Formula  Space group  Functional  B0 [GPa]
Ti3SiC  No. 221  PET-OMat-S (machine-learned potential)  154
ScTaO4  C2/m  HSE  179
Lu2In2Se5S  No. 8  r2SCAN+D3(BJ)  36
BaScAu2Ga2  No. 164  HISS  71